Computed values

Within DFT-LDA, trigonal SnZnTe2 (P3m1) is found to have a V/N of 31 A^3/atom.

Within HSE06 hybrid DFT, hexagonal LaPtCu4 (P-6m2) (on the lattice of SrPtCu4) is found to have an electronic density of states near the Fermi level (within about 0.2 eV) of 0.410 states/eV per atom.

Pt3RhCu2Al6 (I4mm) (+2% biaxial strain in the (001) plane) was studied in GGA-PBEsol, where its electronic density of states near the Fermi level (within about 0.4 eV) equals 0.363 states/eV per atom and its mean in-plane normal stress in the tension-positive convention equals 3.655 GPa.

Within GGA-PBEsol, tetragonal NbTiN (P4/nmm) (remark: without LO-TO splitting) is found to have a highest-frequency Γ mode without LO–TO splitting of 608 1/cm.

Within GGA-PBEsol, Li4AgCl5 (R3m) is found to have an effective mass of electrons of 0.69 m0.

triclinic CsScGeBr3Cl3 (P1) was studied in GGA-PBEsol, where its theoretical energy gap equals 2.9 eV.

monoclinic Sc2NbVO7 (Cm) was studied in HISS (remark: doubtful: the cell and its end members may not have kept one structure), where its mixing energy relative to Sc2V2O7 and Sc2Nb2O7 in the C2/m structure equals -173.0 meV/atom.

orthorhombic RbKAuAs (Ama2) (at 6 GPa) was studied in GGA-PBEsol (remark: doubtful), where its relative permittivity ε_r (electronic contribution, averaged over directions) equals 9.694 and its orientationally averaged refractive index in the long-wavelength limit equals 3.114.